DFT results

With PET-OMat-S (machine-learned potential), we obtain for Nb2TiCrN4 (P2/m, monoclinic) a bulk modulus of 259 GPa.

With DFT-PBE, we obtain for InSc2N3 (P-3m1, trigonal) (on the lattice of YSc2N3) a bulk modulus of 151 GPa.

With rigid-ion Morse (force field), we obtain for fluorite-type SnO2 (Fm-3m, cubic) a bulk modulus of 233 GPa. Experimentally, SnO2 (P42/mnm) has a bulk modulus of 212.3 GPa (adiabatic).

Calculations on WTeO6 (P4/mmm, tetragonal) with MACE-MPA-0 (machine-learned potential) yield a bulk modulus of 167 GPa.